Calculated properties

Within MACE-MPA-0 (machine-learned potential), CsK2HSe2O8 (space group Cm) (remark: doubtful: the cell and its end members may not have kept one structure) is found to have an energy of mixing from Cs3HSe2O8 and K3HSe2O8 in the C2/m structure of 8.249 meV/atom.